DFT results

We ran r2SCAN on Eu₂Pd₅Cu in P4/mmm and found that its net magnetization is 0.00 μ_B/atom.

We ran r²SCAN+rVV10 on K2Ca2OTe2 in I4/mmm and found that its net magnetization is 0.00 μ_B/atom.

When LuIrZn2 in Fm-3m is calculated with PBE, the net magnetization is 0.00 μ_B/atom.

We ran r2SCAN on Sr₂Cu₃As₄ in P4̄m2 and found that its net magnetization is 0.00 μ_B/atom.